Simulation summary

According to r2SCAN+rVV10, a Mo atom (bonded to 2 O and 2 Cl, and to O of the surface) of intact adsorbed MoO2Cl2 on Ge(100)-(2×1), with one OH and one H on each dimer, and every OH on the same side of the row (coverage 0.78 per nm²) has an interatomic distance between bonded Mo and O atoms of 1.70 Å, a shortest Mo–Cl bond length of 2.28 Å, a longest Mo–Cl bond of 2.33 Å, an interatomic distance of the Mo-O bond (adsorbate to substrate) of 2.19 Å and a Δz above the uppermost heavy atom of the adsorbate-free surface of 0.9 Å.